RbOH·H2O [P21/c] by r²SCAN -> nearest neighbours (O–H) 0.97 Å, nearest neighbours (Rb–O) 2.92 Å
triclinic AlCdGaS3Te [P1] by r2SCAN+rVV10 -> nearest neighbours (Al–S) 2.26 Å, nearest neighbours (Ga–S) 2.29 Å, nearest neighbours (Cd–S) 2.55 Å, nearest neighbours (Ga–Te) 2.59 Å